First-principles data

Within HSE12, monoclinic As2Se3 (P21/c) (+0.75% biaxial strain in the (010) plane) is found to have a calculated band gap of 2.35 eV. When unstrained As2Se3 (monoclinic, P21/c) is measured, the optical gap is 2.0 eV (single crystal, 10 K, direct-transition fit to absorption edge).

KBiO2 (C2/c) (+1% biaxial strain in the (010) plane) was studied in B1WC, where its calculated band gap equals 2.77 eV.

Within HSE06, SnHgS₂ (P3̄m1) is found to have a calculated band gap of 0.51 eV.

Ba₂IrNiO₆ (I4/mmm) (with the lattice vectors of Sr₂IrNiO₆) was studied in HSE06 (remark: doubtful), where its calculated band gap equals 1.64 eV.

Within M08-HX, Sr₂LiO₂Br (R3̄m) is found to have a calculated band gap of 6.42 eV.

Within PBEsol, Hg₃Mg₃Se₅Te (P3m1) is found to have a calculated band gap of 0.00 eV.

Ag₄NiAu (P4/mmm) (with the lattice vectors of Rh₄NiAu) was studied in GAM, where its calculated band gap equals 0.00 eV.

Within HSE06, CuAlSO (P2/m) is found to have a calculated band gap of 1.62 eV.

chalcopyrite CuInTe₂ was studied in AK13, where its calculated band gap equals 0.73 eV. As measured, it has a band gap of 0.96 eV (chalcopyrite, 300 K).

SnSi3Ge4 (Pm) was studied in PBEsol, where its calculated band gap equals 0.23 eV.

CuInSb (P4/nmm) (with the lattice vectors of AuInSb) was studied in AM05, where its calculated band gap equals 0.00 eV.

CaGaSiN (P4/nmm) was studied in HSE06, where its calculated band gap equals 0.00 eV.

Within LDA, MgNi₂Ga (P4/mmm) is found to have a calculated band gap of 0.00 eV.

Within r2SCAN, LiNbTeO₆ (R3) is found to have a calculated band gap of 2.90 eV.

Within HSE06, Sc3ZnIn2 (P4/mmm) is found to have a calculated band gap of 0.00 eV.

Hg₂AtBr₃ (Cm) was studied in HSE06+D3(BJ), where its calculated band gap equals 2.72 eV.